DFT results

r2SCAN+U run on triclinic WFeO4 (space group P-1, triclinic) finished: enthalpy of formation = -2.0 eV per atom [experiment: WFeO4 (monoclinic, P2/c): formation enthalpy = -1188 kJ/mol]
r²SCAN run on orthorhombic InAcLi2Se4 (space group Ama2, orthorhombic) finished: net magnetization = 0.0 μB/atom
r²SCAN run on tetragonal Sc2La2O (space group P4/mmm, tetragonal) finished: elongation of the crystal's equilibrium form = 1.05, Wulff shape flatness = 1, fractional area of the dominant set of symmetry-equivalent faces on the Wulff polyhedron = 29 %, Wulff-averaged surface energy = 1.18 J m-2, formation energy ΔE_f for a 5 nm crystallite = -1.060 eV per atom, sphericity (Wulff construction) = 0.95
r²SCAN run on monoclinic TiTaVCo3Ge2Bi (space group Cm, monoclinic), (010) surface plane, NM calculation finished: surface formation energy = 2.2 J m-2